Hf-substitutional Ta in freestanding ML 1T-HfS2 by r2SCAN+rVV10 (remark: depends on the cell's size; such values missed their lab check) => (-/2-) charge transition level above the VBM 2.07 eV, (-/2-) charge transition level below the CBM -0.44 eV, absolute (-1/-2) transition level (vacuum level = 0) -4.64 eV
beta-Si3N4 [P63/m], Fe on Si's site, net spin 4 μB at charge 0 and 5 μB at charge -1 by HSE06 (remark: the spin is unsure; may be a broken-symmetry spin state) => (0/-) charge transition level above the VBM 0.74 eV, (0/-) charge transition level below the CBM 5.03 eV
alpha-quartz SiO2, Fe interstitial (Fe_i), total magnetic moment 4 μB for q = +2 and 3 μB for q = +1 by r²SCAN (remark: this method missed its lab check) => (2+/+) charge transition level above the VBM 2.60 eV, (2+/+) charge transition level below the CBM 4.00 eV
monoclinic HfO2 [P2_1/c], Rh interstitial (Rh_i), total magnetic moment 0 μB for q = +1 and 1 μB for q = 0 by r²SCAN (remark: one charge is never the lowest (negative U); this method missed its lab check) => (+/0) charge transition level above the VBM 3.60 eV, (+/0) charge transition level below the CBM 0.98 eV
Os-for-W substitution in a freestanding 2H-phase WSe2 monolayer by r2SCAN+rVV10 with spin–orbit coupling (remark: such values missed their lab check) => (2+/+) charge transition level above the VBM -0.47 eV, (2+/+) charge transition level below the CBM 1.88 eV, absolute (+2/+1) transition level (vacuum level = 0) -5.56 eV, (+/0) charge transition level above the VBM 0.31 eV, (+/0) charge transition level below the CBM 1.10 eV, absolute (+1/0) transition level (vacuum level = 0) -4.78 eV
Re_Ti in free-standing monolayer TiS3 by r2SCAN+rVV10 with spin–orbit coupling (remark: depends on the cell's size; such values missed their lab check) => (0/-) charge transition level above the VBM 1.25 eV, (0/-) charge transition level below the CBM -0.73 eV, absolute (0/-1) transition level (vacuum level = 0) -4.34 eV
HfZrO4 [P21], In on Zr's site, an ordered alloy by DD-RSH-CAM (remark: this method missed its lab check) => (+/-) charge transition level above the VBM 1.60 eV, (+/-) charge transition level below the CBM 5.15 eV
wurtzite GaN, Si replacing N (Si_N), total magnetic moment 2 μB for q = +1 and 1 μB for q = 0 by HISS (remark: one charge is never the lowest (negative U); the same atoms are lower as another defect; this method missed its lab check) => (+/0) charge transition level above the VBM 1.52 eV, (+/0) charge transition level below the CBM 2.54 eV; vs observed: GaN (P63mc): defect level below the conduction band 28.8 meV (for Si, donor, tentative impurity identification, optical measurements), defect level below the conduction band 20 meV (for Si, shallow donor, activation energy)
rock-salt MgO, Bi replacing Mg (Bi_Mg) by r2SCAN with HSE06 band edges (remark: spin-orbit coupling matters here, and is left out; the host's gap may be too narrow) => (+/0) charge transition level above the VBM 6.01 eV, (+/0) charge transition level below the CBM 0.53 eV, (0/-) charge transition level above the VBM 6.33 eV, (0/-) charge transition level below the CBM 0.20 eV
4H-SiC, As-H pair (As_Si–H_i), energetically preferred configuration in each charge state by HSE06 (remark: the pair may not be bound; its two charges lie on unlike sites or axes; not checked against measurements) => (2+/0) charge transition level above the VBM 1.37 eV, ∂(ε(+2/0) − E_VBM)/∂P 1 meV/GPa, d(E_C − E_T)/dp, +2/0 level 1 meV/GPa
O interstitial in amorphous In-Ga-Zn-O (In:Ga:Zn = 1:4:1), at a site where it rests at charge 0 as a peroxide ion, with O bonded to Ga at 1.91 Å, Zn at 1.94 Å, and O bonded to Ga at 1.86 Å, In at 2.26 Å by HSE06 (remark: a learned potential made the glass; not checked against measurements, and a related check on crystals missed; one site in one model; includes a lasting rearrangement of the glass) => (0/2-) charge transition level above the VBM 1.75 eV
Aurivillius-phase SrBi2Ta2O9 [Cmc2_1], In replacing Sr (In_Sr) by HSE06 (remark: the host's gap is unsure; this method missed its lab check) => (+/-) charge transition level above the VBM 3.21 eV, (+/-) charge transition level below the CBM 0.57 eV
monoclinic ZrO2 [P21/c], interstitial K by HSE06 (remark: a lower state may be missing; the carriers may be the host's own; the host's gap may be too narrow; this method missed its lab check) => (+/0) charge transition level above the VBM 4.85 eV, (+/0) charge transition level below the CBM 0.41 eV
B4 ZnO, native O interstitial (O_i), energetically preferred configuration in each charge state by HSE06 (remark: not checked against measurements) => (+/0) charge transition level above the VBM 0.68 eV, ∂(ε(+1/0) − E_VBM)/∂P -21 meV/GPa, d(E_C − E_T)/dp, +1/0 level 37 meV/GPa
BN [F-43m], F replacing N (F_N) by DD-RSH-CAM => (2+/+) charge transition level above the VBM 4.36 eV, (2+/+) charge transition level below the CBM 2.18 eV, (+/0) charge transition level above the VBM 5.26 eV, (+/0) charge transition level below the CBM 1.28 eV
Zr-for-Mo substitution in a freestanding 2H-phase MoS2 monolayer by r2SCAN+rVV10 (remark: such values missed their lab check) => (+/0) charge transition level above the VBM -0.21 eV, (+/0) charge transition level below the CBM 1.98 eV, absolute (+1/0) transition level (vacuum level = 0) -6.37 eV, (0/-) charge transition level above the VBM 0.68 eV, (0/-) charge transition level below the CBM 1.09 eV, absolute (0/-1) transition level (vacuum level = 0) -5.48 eV